* PdCo2Pt5Ni2 in P2/m, +1% uniaxial strain along [100]: DFT (r2SCAN) cell volume per atom 14 Å³/atom
* Nb1 Te4 in No. 124, (100) in-plane biaxial strain of +1.5%: DFT (r2SCAN) strain energy per atom 3.352 meV/atom, mean in-plane stress (negative in compression) 1.291 GPa
* Co4 Sc3 Ta1 in No. 123: DFT (PBEsol) cell volume per atom 14 Å³/atom
* Al1 B4 N5 in No. 119, (100) in-plane biaxial strain of -0.5%: DFT (r2SCAN) cell volume per atom 7 Å³/atom